Computed values

crystal, case, theory, remark, core-level As 3d5/2 binding-energy shift (relative to the substrate's own line) [eV]
bare GaAs (110) substrate, "surface As atom (bonded to 3 Ga, and to Zr of the adsorbate; 0.2 Å below the adsorbate-free surface's top heavy atom) beside intact adsorbed Zr(NMe2)4, coverage = 0.74/nm2", PBEsol ΔSCF on r²SCAN+rVV10 geometries, "its lab check passed, but had no case like this", -0.37